Simulation summary

According to r2SCAN on HSE06 geometries, interstitial N in monoclinic HfO2 (P21/c) (charge 0, spin 1/2, about C1 symmetry, nucleus: O with 3 Hf at 2.04 to 2.11 Å, 3.18 Å from the atom with the most spin) (remark: the sign means little, as η is near 1) has a ¹⁷O C_Q of 0.84 MHz.

According to r2SCAN ΔSCF, an In atom (with a share of the trapped electrons; neighbours O at 2.10, 2.14 and 2.15 Å; nearest metal In at 2.87 Å; 3.4 Å from the defect) at interstitial H (charge -1; as a hydroxyl; nearest metals Ga at 2.4 Å, Ga at 2.4 Å, Zn at 2.6 Å, Zn at 3.1 Å and Zn at 3.1 Å) in InGaZnO₄ with an amorphous structure (remark: not checked against measurements; a learned potential made the glass; metals trap two of the electrons, and in HSE06 such forms are almost never as stable as charge +1; includes a lasting rearrangement of the glass; without the cell's charged background, about 0.2 eV higher per unit of positive charge) has an In 3d core-level binding energy shift relative to the In average in the defect-free film of -0.42 eV.

According to r2SCAN+rVV10, the reaction HCl(g) → HCl(surface, split or whole) on restructured a-SiO₂ with OH groups after adsorption of 2.8 HCl molecules per nm² (1.45 nm² supercell) (remark: not checked against measurements; a rebuilt layer, which a real surface needn't reach; one patch of a glass that a learned potential made) has a cumulative average reaction energy up to this coverage, starting from zero of -0.56 eV and a coverage-averaged reaction energy, 1.4 nm⁻² → this coverage of -0.43 eV.

At the r2SCAN+rVV10 level, a surface Ru atom (bonded to O and 9 Ru, and to In of the adsorbate; 1.2 Å below the adsorbate-free surface's top heavy atom; one of 3 alike) beside intact adsorbed InCl3 on O(2×2)/Ru(0001) surface with hcp-site O at 1/4 ML coverage (coverage = 0.99/nm2) (remark: partly dissociated, with a bond stretched by over 18%; at best metastable, as a reacted form is lower) shows a d_Ru-O of 2.00 Å, a shortest Ru–Ru bond of 2.56 Å, a d_max(Ru–Ru) of 2.85 Å and a Ru(surface)-In(adsorbate) bond distance of 2.90 Å.